Simulation summary

| compound | space group | method | result |
|---|---|---|---|
| CGeSi2 | #156 | r2SCAN | density of states within about 0.4 eV of the Fermi level 0.152 states/eV per atom |
| Ge7SeTe6 | R3 | r2SCAN | formation energy -0.05 eV per atom |